DFT results

- La2C2N (I41/amd): r2SCAN, for the best-conducting or the mean polarisation (remark: above a zero of ε1 at 1.51 eV that is too damped to count) lowest plasmon energy for the electric field along the most conductive direction or averaged over directions 11.74 eV